Cs₃H₂F (space group #164), neutral Li at an interstitial site (Liᵢ), 24-site supercell; DFT-r2SCAN; largest shift of a host atom: 0.740 Å
WCuAl (space group #151), (0001) slab, 10.6 Å thick film; DFT-r2SCAN; surface energy: 1.78 J/m2
clinopyroxene CaFeGe₂O₆, (001) slab, 10.4 Å thick film; DFT-r2SCAN; electron affinity: 2.93 eV
CsLiTlBi (space group R3m); HSE12; computed band gap: 0.77 eV
FeCo₃Ni₈ (space group #162); DFT-r2SCAN; density of states within about 0.4 eV of the Fermi level: 0.928 states/eV per atom; spin polarisation near the Fermi level: -69.38 %; shear modulus (Hill average): 95.92 GPa; Young's modulus (Hill average): 251.1 GPa; elastic constant C11: 365.8 GPa; elastic constant C12: 177.6 GPa
AgBiW₂O₈ (silver bismuth tungstate) (space group #12); DFT-HSE06; volume: 13.7 Å³/atom
Ba4Cd2AsP3 (space group Cm); DFT-HSE06; energy of mixing from Ba2CdAs2 and Ba2CdP2 in the Ibam structure: 0.633 meV/atom
Au₂CuSn₄ (space group #12); PET-OMAD-S (machine-learned potential); formation energy: -0.13 eV/atom
In4Al3P7 (space group R3m), neutral P vacancy (site 5 of 7), 42-atom cell, from the pure elements; SOGGA (remark: doubtful: it includes the strain energy of another functional's geometry); formation energy: 2.35 eV
Ta₇WC₄ (space group #6), neutral vacancy on the Ta sublattice (V_{Ta}) (site 3 of 7), supercell size: 24 atoms, reference: pure elements; DFT-HSE06 (remark: doubtful: it includes the strain energy of another functional's geometry); formation energy: 5.76 eV
Ti₃TaGa₂C₂ (space group #156), (11-20) slab, 6.1 Å thick film; DFT-HSE06; density of states within about 0.2 eV of the Fermi level: 0.401 states/eV per atom
Rb₂NaCrF₆ (space group #225), (110) slab, 5.9 Å thick film; SevenNet-0 (machine-learned potential); surface energy: 0.39 J/m2
TiPt₈ (space group #139), (100) slab, 4.1 Å thick film; DFT-HSE06 (remark: doubtful: it includes the strain energy of another functional's geometry); surface energy: 2.39 J/m2
Ta₂Co₆B (space group #225), (111) slab, 4.2 Å thick film; DFT-r2SCAN (remark: doubtful); surface energy: 2.51 J/m2
Hf3S4SeTe (space group Cm); HSE06+D3; volume: 24.9 Å³/atom
CoSi (cobalt monosilicide) (space group #14), (001) slab, 9.0 Å thick film; DFT-HSE06; density of states within about 0.2 eV of the Fermi level: 0.149 states/eV per atom
MgLaPd₂ (space group #166), neutral vacancy on the Pd sublattice (V_{Pd}), supercell size: 64 atoms, reference: pure elements; DFT-PBEsol; formation energy: 1.41 eV
Hf₈ZrTi₃N₄ (space group #12); PET-MAD-S 1.6 (machine-learned potential); bulk modulus: 140 GPa
auricupride (AuCu₃), Ni on the Cu site (Ni_{Cu}), 1 out of 24; DFT (LDA); density of states within about 0.4 eV of the Fermi level: 0.320 states/eV per atom
stannite Cu₂HgSnTe₄, Sc on the Sn site (Sc_{Sn}), 1 out of 4; MACE-MPA-0 (machine-learned potential); substitution energy: -1.67 eV
Hf₄Se₇Te (space group #156), As on the Se site (As_{Se}) (site 6 of 7), 1 out of 21; r2SCAN+D3(BJ); lattice constant a: 3.772 Å; lattice constant c: 24.96 Å; mean distance from the doped site to its 3 nearest neighbours: 2.640 Å; change in volume per atom: -0.978 %
Cu (space group R-3m), (0001) surface, 12.4 Å film; OFR2 (remark: doubtful: it includes the strain energy of another functional's geometry); surface energy: 1.56 J/m2 [measured: Cu (Fm-3m): mean surface energy = 1.65 J/m² (solid-vapor)]
NbNi₂Te₂Se (space group #11); rVV10; computed band gap: 0.00 eV
Y2Se3 (space group Fddd), (001) surface, 12.1 Å film; HISS (remark: doubtful: it includes the strain energy of another functional's geometry); surface energy: 0.51 J/m2
In₂Ga₃Al₃N₈ (space group #160), Cd on the Al site (Cd_{Al}) (site 1 of 3), 16.7% Cd doping; DFT-r2SCAN (remark: doubtful: the moment doesn't fit the electron count, so bands are partly filled on this k-mesh); net spin moment of the cell: 0.531 μB; largest spin moment on one atom: 0.387 μB
WMo₂Si₆ (space group #69), (001) slab, 20.3 Å thick film; r2SCAN+SOC; surface energy: 2.29 J/m2
Ti₂GaN (space group #194), In on the Ti site (In_{Ti}), 2.78% In doping; DFT-HSE06; density of states within about 0.4 eV of the Fermi level: 0.310 states/eV per atom
SnGe₃Si₁₀ (space group #160), neutral vacancy on the Si sublattice (V_{Si}) (site 4 of 10), 42-site supercell; DFT-r2SCAN; density of states within about 0.4 eV of the Fermi level: 0.134 states/eV per atom
Cd₃HgSe₃Te (space group #156), neutral vacancy on the Cd sublattice (V_{Cd}) (site 2 of 3), supercell size: 32 atoms, reference: pure elements; MACE-MPA-0 (machine-learned potential); formation energy: 1.95 eV
MgLaCu₂ (space group #194), (10-10) slab, 7.9 Å thick film; SevenNet-0 (machine-learned potential); surface energy: 0.97 J/m2
CaScCuSe₃ (space group #11), (010) slab, 7.7 Å thick film; DFT-r2SCAN; surface energy: 0.74 J/m2
Sc8Te (space group P-62m), neutral Sc vacancy (12-fold site), 27-atom cell; r2SCAN+D3(BJ)-ATM+SOC; density of states within about 0.4 eV of the Fermi level: 1.114 states/eV per atom